DFT (r2SCAN) predicts that Si$_{3}$Te$_{2}$Th$_{4}$ (P$\bar{3}$m1, #164) has a spin polarisation of the current, negative for the minority spin of 0.0 %, a lowest plasma frequency of any direction of 0.63 eV, a highest plasma frequency of any direction of 4.36 eV, a resistivity times mean free path of 23.3 10⁻¹⁶ Ω m², a resistivity times mean free path, along the best axis of 15.8 10⁻¹⁶ Ω m² and a resistivity times mean free path, along the worst axis of 525.5 10⁻¹⁶ Ω m².
DFT (r2SCAN) gives HfNbSb (Pnma, #62) a spin polarisation of the current, negative for the minority spin of 0.0 %, a lowest plasma frequency of any direction of 2.66 eV, a highest plasma frequency of any direction of 3.42 eV, a resistivity times mean free path of 22.2 10⁻¹⁶ Ω m², a resistivity times mean free path, along the best axis of 18.7 10⁻¹⁶ Ω m² and a resistivity times mean free path, along the worst axis of 29.0 10⁻¹⁶ Ω m².